DFT results

Crystal; Case; Theory; Remark; Quadrupole coupling eQVzz/h of ⁹¹Zr [MHz]
monoclinic ZrO2; complex of N replacing O and Ta replacing Zr, charge +1, spin 1/2, on the O site with 3 Zr at a mean 2.09 Å, about C1 symmetry, nucleus: Zr with 6 O at 2.03 to 2.26 Å and 1 N at 2.25 Å, 2.25 Å from the atom with the most spin; DD-PBE0 on HSE06 geometries; "not checked against measurements; this charge is never the stable one"; -25.7